formula & symmetry & case & method & remark & result \\
\hline
BaNi2Si & R-3m & - & N12 & - & density of states within about 0.2 eV of the Fermi energy 0.815 states/eV per atom; average v_F 3.872 10⁵ m/s \\
HfTe2Cl2 & C2/m, No. 12 & - & rev-vdW-DF2 & - & heat of formation -1.17 eV/atom \\
Hf-Zr-Mn-Sn compound Hf3Zr3MnSn2 & P-62m, No. 189 & - & r2SCAN & - & lattice parameter along the a axis 7.906 angstrom; cell parameter along the c axis 3.517 angstrom \\
indium aluminum antimonide (InAl4Sb5) & I-4, No. 82 & (100) surface plane, 14.8-Å-thick slab & HSE06 & doubtful: it includes the strain energy of another functional's geometry & surface energy 0.95 J m⁻² \\
V-Ga compound V2Ga & - & (110) slab, approximately 11 Å thick, with Ge on the outermost Ga sites & PBEsol+DMFT & - & largest local d moment surviving at long times in the paramagnet 0.875 μB; instantaneous d-shell moment (maximum over sites) 2.099 μB; m*/m_band 1.790 \\
TaRh & P2/m & - & PBEsol & - & bulk modulus 257 GPa \\
Mg-Zr-In compound MgZr9In2 & P4/mmm, No. 123 & neutral Vac_In defect, cell size N_atoms = 24 & HSE12s & - & density of states within about 0.4 eV of the Fermi energy 0.923 states/eV per atom \\
hafnium iridium aluminum silicide (Hf3IrAl3Si2) & P-62m, No. 189 & - & optB88-vdW & - & density of states within about 0.2 eV of the Fermi energy 0.622 states/eV per atom \\
V-Ni-Ga compound V4NiGa & Cmmm, No. 65 & (100) surface plane, 7.8-Å-thick slab & PET-OMAD-S (machine-learned potential) & - & surface energy 2.25 J m⁻² \\
Si2Sb2Te3S3 & P1 & - & LDA & - & theoretical E_g 0.57 eV \\
lanthanum aluminum tungsten oxide (LaAlWO6) & P312, No. 149 & Ti_La defect, 1 of 6 replaced & PBEsol & - & substitution energy 4.15 eV \\
Ba-Pt-Au-Al compound Ba2PtAuAl4 & Amm2, No. 38 & - & r2SCAN+SOC & doubtful: it includes the strain energy of another functional's geometry & heat of formation -0.73 eV/atom \\
In3Ga5TeSe7 & P3m1 & Hg substituting for Ga (site 3 of 5), 1 in 15 & r2SCAN+rVV10 & doubtful & total magnetic moment per cell 0.000 μB; largest atomic spin magnetic moment 0.000 μB \\
Al2PAs & I-42d, No. 122 & - & PBEsol & - & heat of formation -0.51 eV/atom \\
Ti-Mn-Pt-Al compound TiMnPtAl & F-43m, No. 216 & (110) surface plane, 6.3-Å-thick slab & PBEsol+DMFT & - & largest local d moment surviving at long times in the paramagnet 3.670 μB; instantaneous d-shell moment (maximum over sites) 3.774 μB \\
Zn2Ba2PAsO(010) & Cm, No. 8 & 4.0-Å-thick slab & HSE06 & - & theoretical E_g 1.35 eV \\
CdSn3O4 & P21/m & neutral O vacancy (site 4 of 4), 32-atom cell & HSE06 & - & theoretical maximum gap around the Fermi energy 0.248 eV; theoretical E_LUMO − E_HOMO 0.248 eV \\
gadolinium yttrium scandium oxide (GdY3Sc4O12) & Pm, No. 6 & - & PBEsol & - & mass per unit volume 5.454 g cm⁻³; nearest-neighbor distance averaged over all atoms 2.108 angstrom; lattice parameter along the a axis 5.404 angstrom; cell parameter along the b axis 7.876 angstrom; cell parameter along the c axis 5.692 angstrom; conventional unit cell angle β 90.01 deg \\
ytterbium indium carbide (Yb3InC) & Pm-3m, No. 221 & Si_C defect, 1 of 7 replaced & r2SCAN+rVV10 & - & density of states within about 0.4 eV of the Fermi energy 5.625 states/eV per atom \\
hafnium zirconium iridium antimonide (HfZrIr2Sb2) & P-42m, No. 111 & - & HSE06 & - & theoretical E_g 0.00 eV \\
Bi3Sb2Se & C2/m, No. 12 & - & PBEsol & - & bulk modulus 59 GPa \\
Y-Ni-In-Ga compound Y3NiIn2Ga3 & P-62m, No. 189 & (10-10) surface plane, 18.4-Å-thick slab & PBEsol & - & work function 3.59 eV \\
Ti-V-Pt compound Ti3V3Pt2 & R32, No. 155 & - & MACE-MPA-0 (machine-learned potential) & - & G_Hill 70.93 GPa; Young's modulus E in the Hill approximation 185.5 GPa; highest phonon frequency at q = 0 for the cell used in the calculation 257.3 1/cm; formation energy referenced to the Pm-3n phases of Ti3Pt and V3Pt 14.84 meV per atom; Poisson's ratio (Voigt–Reuss–Hill average) 0.308; longitudinal wave velocity of the polycrystalline aggregate 5.188 km/s \\
scandium gallium oxide (ScGaO3) & C2/c, No. 15 & (001) surface plane, 10.6-Å-thick slab & r2SCAN & - & ionization potential (IP) 6.58 eV \\